Calculated properties

gas-phase dissociation WO2H(OiPr) → WO2H + OiPr
functional: ωB97M-V//ωB97X-D3(BJ)
remark: not checked against measurements
bond cleavage energy at 0 K: 5.11 eV

gas-phase dissociation CuCl(vtms) → CuCl + SiMe3(vinyl), vtms: vinyltrimethylsilane
functional: ωB97M-V//ωB97X-D3(BJ)
remark: not checked against measurements
bond cleavage energy at 0 K: 1.74 eV